We ran r²SCAN+rVV10 on CsNaAu2 in R-3m, #166 and found that its theoretical density is 7.17 g/cm³, its cohesive energy is 2.63 eV/atom and its D(E_F) is 0.073 per eV per atom.

We ran r2SCAN on Mn3N in Amm2, #38 and found that its theoretical density is 6.18 g/cm³, its formation energy ΔE_cp relative to the most competing phases is 57 meV per atom, its cohesive energy is 3.94 eV/atom and its D(E_F) is 0.34 per eV per atom.

When LuScCr4Si4 in P4/mmm is calculated with PBEsol, the theoretical density is 6.04 g/cm³, the formation energy ΔE_cp relative to the most competing phases is 146 meV per atom and the D(E_F) is 0.35 per eV per atom.

When Li5CoO4 in Aea2 is calculated with r²SCAN+U, the theoretical density is 2.77 g/cm³ and the formation energy ΔE_cp relative to the most competing phases is 43 meV per atom.

We ran r2SCAN on Sr3YFeN4 in P-6c2, #188 and found that its theoretical density is 3.83 g/cm³, its formation energy ΔE_cp relative to the most competing phases is 339 meV per atom, its cohesive energy is 4.43 eV/atom and its D(E_F) is 0.10 per eV per atom.

We ran r2SCAN on VCuSi in P6_3/mmc, #194 and found that its theoretical density is 6.17 g/cm³, its formation energy ΔE_cp relative to the most competing phases is 121 meV per atom, its cohesive energy is 4.67 eV/atom and its D(E_F) is 0.26 per eV per atom.

When LiMn3O4 in Cmmm, #65 is calculated with r²SCAN+U, the theoretical density is 4.82 g/cm³, the formation energy ΔE_cp relative to the most competing phases is 37 meV per atom and the D(E_F) is 0.31 per eV per atom.

We ran r2SCAN on Th4NiBC2 in Amm2, #38 and found that its theoretical density is 10.79 g/cm³, its formation energy ΔE_cp relative to the most competing phases is 78 meV per atom, its cohesive energy is 6.59 eV/atom and its D(E_F) is 0.70 per eV per atom.

Measurements on InSb (F-43m) find a cohesive energy of 523 kJ/mol. Measurements on InSb (zincblende, F-43m) find a density of 5780 kg/m³ (298 K). We ran r²SCAN+rVV10 on InSb in P-3m1 and found that its theoretical density is 5.93 g/cm³, its formation energy ΔE_cp relative to the most competing phases is 174 meV per atom, its cohesive energy is 2.75 eV/atom and its D(E_F) is 0.07 per eV per atom.

When Y6Al2O in Fm-3m is calculated with r2SCAN, the theoretical density is 4.57 g/cm³, the formation energy ΔE_cp relative to the most competing phases is 77 meV per atom, the cohesive energy is 4.72 eV/atom and the D(E_F) is 0.67 per eV per atom.

We ran r²SCAN+rVV10 on Y2Te2S in Fddd and found that its theoretical density is 4.97 g/cm³, its formation energy ΔE_cp relative to the most competing phases is 25 meV per atom and its cohesive energy is 5.26 eV/atom.

We ran r2SCAN on Y3In2 in P4/mbm and found that its theoretical density is 5.68 g/cm³, its formation energy ΔE_cp relative to the most competing phases is 51 meV per atom, its cohesive energy is 3.97 eV/atom and its D(E_F) is 0.70 per eV per atom.

When Mn3Ir8PtB4 in R3m, #160 is calculated with r2SCAN, the theoretical density is 16.09 g/cm³, the formation energy ΔE_cp relative to the most competing phases is 31 meV per atom, the cohesive energy is 6.41 eV/atom and the D(E_F) is 0.37 per eV per atom.

When Cu2VS2 in P1, #1 is calculated with r²SCAN+rVV10, the theoretical density is 5.27 g/cm³, the formation energy ΔE_cp relative to the most competing phases is 114 meV per atom, the cohesive energy is 4.50 eV/atom and the D(E_F) is 0.30 per eV per atom.

We ran r2SCAN on NaMgHf3N5 in Cm and found that its theoretical density is 9.25 g/cm³, its formation energy ΔE_cp relative to the most competing phases is 33 meV per atom and its cohesive energy is 6.22 eV/atom.

We ran r²SCAN+rVV10 on Ag2MgSnTe4 in I-42m and found that its theoretical density is 5.46 g/cm³, its formation energy ΔE_cp relative to the most competing phases is 42 meV per atom and its cohesive energy is 3.04 eV/atom.

We ran r2SCAN on ScPdGe in P-62m, #189 and found that its theoretical density is 7.25 g/cm³, its formation energy ΔE_cp relative to the most competing phases is -59 meV per atom, its cohesive energy is 4.98 eV/atom and its D(E_F) is 0.59 per eV per atom.

When YRhTiO5 in Cmc21 is calculated with r2SCAN, the theoretical density is 5.11 g/cm³, the formation energy ΔE_cp relative to the most competing phases is 151 meV per atom and the cohesive energy is 6.20 eV/atom.

When Ir2O3 in Pm is calculated with r2SCAN, the theoretical density is 12.92 g/cm³, the formation energy ΔE_cp relative to the most competing phases is 72 meV per atom, the cohesive energy is 5.34 eV/atom and the D(E_F) is 0.55 per eV per atom.

We ran r²SCAN+rVV10 on Ni2ZrCN4 in Pmm2, #25 and found that its theoretical density is 3.89 g/cm³, its formation energy ΔE_cp relative to the most competing phases is 144 meV per atom, its cohesive energy is 5.79 eV/atom and its D(E_F) is 0.23 per eV per atom.

As measured, Mg2VO4 (spinel, Fd-3m) has a density of 3.66 g/cm³ (X-ray density). When Mg2VO4 in I4_1/amd, #141 is calculated with r²SCAN+U, the theoretical density is 3.76 g/cm³ and the formation energy ΔE_cp relative to the most competing phases is 43 meV per atom.

When Ag2InAlO4 in C2/m, #12 is calculated with r2SCAN, the theoretical density is 6.86 g/cm³, the formation energy ΔE_cp relative to the most competing phases is 35 meV per atom and the cohesive energy is 4.56 eV/atom.

We ran r2SCAN on Lu2ZnO4 in Pmc2_1, #26 and found that its theoretical density is 8.48 g/cm³, its formation energy ΔE_cp relative to the most competing phases is 82 meV per atom and its cohesive energy is 6.21 eV/atom.

When MgSiO3 (phase not stated) is measured, the density is 3.19 g/cm³ (monoclinic). When MgSiO3 (magnesium metasilicate) in C2/m, #12 is calculated with r2SCAN, the theoretical density is 3.67 g/cm³, the formation energy ΔE_cp relative to the most competing phases is 252 meV per atom and the cohesive energy is 5.80 eV/atom.

When FeO3 in I222, #23 is calculated with r²SCAN+U, the theoretical density is 3.24 g/cm³ and the formation energy ΔE_cp relative to the most competing phases is 335 meV per atom.

When La3Mn2C3 in I4/mmm, #139 is calculated with r2SCAN, the theoretical density is 5.95 g/cm³, the formation energy ΔE_cp relative to the most competing phases is 161 meV per atom, the cohesive energy is 5.23 eV/atom and the D(E_F) is 0.53 per eV per atom.

We ran r²SCAN+U on HfV2O5 in R-3m, #166 and found that its theoretical density is 6.54 g/cm³ and its formation energy ΔE_cp relative to the most competing phases is 242 meV per atom.

We ran r²SCAN+rVV10 on IrWO5 in P2_1/c, #14 and found that its theoretical density is 9.09 g/cm³, its formation energy ΔE_cp relative to the most competing phases is 110 meV per atom, its cohesive energy is 5.97 eV/atom and its D(E_F) is 0.18 per eV per atom.

We ran r2SCAN on ErCoGe in P4/nmm, #129 and found that its theoretical density is 9.19 g/cm³, its formation energy ΔE_cp relative to the most competing phases is -3 meV per atom and its D(E_F) is 0.33 per eV per atom.

We ran r²SCAN+rVV10 on Zn3O2S in P3 and found that its theoretical density is 5.11 g/cm³, its formation energy ΔE_cp relative to the most competing phases is 39 meV per atom and its cohesive energy is 3.70 eV/atom.

When GeBN2Cl in Cmcm, #63 is calculated with r²SCAN+rVV10, the theoretical density is 2.73 g/cm³, the formation energy ΔE_cp relative to the most competing phases is 253 meV per atom and the cohesive energy is 4.94 eV/atom.

When Ni3InP5 in Pm is calculated with r²SCAN+rVV10, the theoretical density is 5.67 g/cm³, the formation energy ΔE_cp relative to the most competing phases is 74 meV per atom, the cohesive energy is 4.28 eV/atom and the D(E_F) is 0.24 per eV per atom.